First-principles data

Task: estimate the BEEF-vdW result for BaScCoO6 (space group P312).
Answer: formation energy per atom -1.75 eV atom⁻¹

Q: What does DFT (PBEsol) give for IrMgSn2 (space group Cmcm)?
A: The formation energy per atom is -0.37 eV atom⁻¹.

Q: What does vdW-DF3-opt2 give for HfLa (space group Pm-3m)?
A: The formation energy per atom is 0.36 eV atom⁻¹.

Task: estimate the SevenNet-0 (machine-learned potential) result for cubic ZrO2 (space group Fm-3m).
Answer: formation energy per atom -3.31 eV atom⁻¹
As measured, ZrO2 (phase not stated) has a formation enthalpy of -1090 kJ/mol (298 K).

Q: What does vdW-DF-cx give for CrF6Hf (space group R-3) (remark: doubtful: it includes the strain energy of another functional's geometry)?
A: The formation energy per atom is -3.24 eV atom⁻¹.

Q: What does r2SCAN meta-GGA give for CuMn4Pt2Zn (space group C222)?
A: The formation energy per atom is -0.50 eV atom⁻¹.

Q: What does r2SCAN+SOC give for Ca2Ge3InIr4 (space group P-4m2) (remark: doubtful: it includes the strain energy of another functional's geometry)?
A: The formation energy per atom is -0.60 eV atom⁻¹.

Task: estimate the MACE-MPA-0 (machine-learned potential) result for Ag3Co6Rh (space group P3m1).
Answer: formation energy per atom 0.28 eV atom⁻¹

Q: What does r2SCAN meta-GGA give for SnV2S2Se4 (space group C2/m) (remark: doubtful: it includes the strain energy of another functional's geometry)?
A: The formation energy per atom is -0.57 eV atom⁻¹.

Q: What does DFT (PBEsol) give for Mo7Ni (space group P2/m)?
A: The formation energy per atom is 0.07 eV atom⁻¹.

Q: What does DFT (PBEsol) give for Pt5Ru3 (space group Cmmm)?
A: The formation energy per atom is 0.05 eV atom⁻¹.

Task: estimate the SCAN+rVV10 result for MoSe3Ta2Te3 (space group P3m1).
Answer: formation energy per atom -0.47 eV atom⁻¹

Task: estimate the PET-OMat-S (machine-learned potential) result for NiTa5 (space group C2/m).
Answer: formation energy per atom -0.04 eV atom⁻¹

Task: estimate the HSE06 hybrid DFT result for CaMoSe4 (space group I41/a).
Answer: formation energy per atom -0.73 eV atom⁻¹

Task: estimate the r2SCAN meta-GGA result for Co2NbSi (space group Fm-3m).
Answer: formation energy per atom -0.39 eV atom⁻¹

Task: estimate the WC result for Au2CdGa (space group P63/mmc) (remark: doubtful: it includes the strain energy of another functional's geometry).
Answer: formation energy per atom -0.22 eV atom⁻¹